Simulation summary

According to DD-RSH-CAM, a neutral indium vacancy (V<sub>In</sub>) (site 3 of 3) in YSc<sub>2</sub>In<sub>3</sub>N<sub>6</sub> in Pmm2 (24-atom supercell) has a computed maximum gap around the Fermi energy of 1.182 eV, a computed HOMO-LUMO gap of 0.000 eV, a net spin magnetic moment per cell of 3 μB and a max. atomic spin moment m<sub>s</sub> of 0.517 μB.